Simulation summary

strontium stannate (SrSnO3) (Imma), (100) plane strained biaxially by -2% by DFT-PBEsol => median energy of optical transitions 8.648 eV, E_strain 11.50 meV per atom, mean biaxial stress (tension positive) -6.883 GPa